formula  case  theory  remark  quadrupole coupling C_Q of ⁷¹Ga [MHz]
amorphous-phase InGaZnO4  Ga atom (bonded to 4 O; 3.87 Å from the defect) at an O vacancy holding one H (charge +1; as H on metal; the missing O was bonded to 1 In, 2 Ga and 1 Zn; nearest metals Ga at 1.8 Å, Zn at 2.1 Å, In at 2.3 Å, Ga at 2.3 Å and Ga at 3.4 Å)  HSE06 on r2SCAN geometries  such values missed their lab check; a learned potential made the glass  28.6